Computed values

r2SCAN meta-GGA run on L10 PtZn in P4/mmm, no. 123 finished: density = 15.29 g/cm³, cohesive energy = 4.21 eV/atom, states at Fermi level = 0.21 per eV per atom
DFT (PBE) run on LuZr2Te6 in P-31m finished: volume = 32.7 Å³/atom
DFT (PBE) run on SrAu2Si2 in I4/mmm, no. 139 finished: magnetic moment = 0.00 μB/atom
VASP (PBEsol with hybrid band edges) run on 10^19.39 cm⁻³ Zn-doped InAs from growth at 900 °C and anion share 1 finished: log10 of the holes per cm³ = 19.27, log10 of the compensating charge per cm³ = 18.73, log10 of the solubility per cm³ = 20.21, supersaturation = -0.229 eV
Our DFT code (PBE) run on Au/Ir/Pd(111) at +0.3% strain finished: d-band centre = -3.77 eV, lowest exchange energy with the second layer = 0.42 eV, overpotential of oxygen reduction = 0.673 V, dissolution potential = 1.60 V
VASP (PBEsol, Makov-Payne) run on +2%-strained Al24Ga22In2N48 containing C as an impurity finished: (+/−) depth = -0.245 eV, correlation energy U = 0.569 eV, optical ionisation energy = 0.706 eV
r2SCAN meta-GGA run on Ti6Nb4Al3Sn3 in P-62m, no. 189 finished: formation energy = -0.28 eV/atom
Our DFT code (PBEsol) run on GaN: GaN with 3 F added and 1 Ga removed, in charge state +1, structure 51cde3 finished: energy from the start = -0.20 eV